Calculated properties

Crystal & Space group & System & Theory & Result \\
\hline
Ti2Si (10-10) surface & P6_3/mmc & 11.4 Å film & r²SCAN & mean distance to the nearest neighbour 2.568 Å; distance between the film's outermost nuclei 10.24 Å; shortest distance between two atoms 2.525 Å \\
YNiAu (0 0 1) surface & P2_1/c & 10.3 Å film & r²SCAN & mean distance to the nearest neighbour 2.562 Å; distance between the film's outermost nuclei 9.452 Å; shortest distance between two atoms 2.280 Å \\
HfTa2MoC4 & C2/m & (010) surface, 4.7 Å film & r²SCAN & mean distance to the nearest neighbour 2.147 Å; distance between the film's outermost nuclei 3.206 Å; shortest distance between two atoms 2.084 Å \\
Ti5Pd (1 0 0) surface & Cmmm & 6.6 Å film & r²SCAN & mean distance to the nearest neighbour 2.682 Å; distance between the film's outermost nuclei 4.411 Å; shortest distance between two atoms 2.553 Å \\
VNiGa & I4mm & (110) surface, 15.1 Å film & r²SCAN & mean distance to the nearest neighbour 2.449 Å; distance between the film's outermost nuclei 13.71 Å; shortest distance between two atoms 2.342 Å \\
Ca5RhPd4 (1 1 0) surface & P4/mmm & 7.4 Å film & r²SCAN & mean distance to the nearest neighbour 2.934 Å; distance between the film's outermost nuclei 5.140 Å; shortest distance between two atoms 2.804 Å \\
La5CoAu2 (1 0 0) surface & Pbam & 13.5 Å film & r²SCAN & mean distance to the nearest neighbour 2.883 Å; distance between the film's outermost nuclei 11.99 Å; shortest distance between two atoms 2.632 Å \\
okayamalite (Ca2B2SiO7) & - & (1 0 0)-oriented surface, 7.1 Å film & HSE & mean distance to the nearest neighbour 1.571 Å; distance between the film's outermost nuclei 5.857 Å; shortest distance between two atoms 1.313 Å \\
Au2Cu3InSn6 & P-3m1 & (10-10) surface, 7.4 Å film & r²SCAN & mean distance to the nearest neighbour 2.662 Å; distance between the film's outermost nuclei 6.848 Å; shortest distance between two atoms 2.606 Å \\
Nb3In & P4/mmm & (110) surface, 4.8 Å film & r²SCAN & mean distance to the nearest neighbour 2.726 Å; distance between the film's outermost nuclei 3.509 Å; shortest distance between two atoms 2.621 Å \\
ScAu2Zn & Fm-3m & (110) surface, 4.6 Å film & r²SCAN & mean distance to the nearest neighbour 2.737 Å; distance between the film's outermost nuclei 2.592 Å; shortest distance between two atoms 2.719 Å \\
Ti2MoGe2Si4 & - & (001) film, about 13 Å thick (on the ordered crystal's own axes), with Sn for the outermost Si & GGA-PBEsol & mean distance to the nearest neighbour 2.567 Å; height between the outermost atoms 11.74 Å; distance from a replaced site to the nearest atom of the rest of the film 2.757 Å \\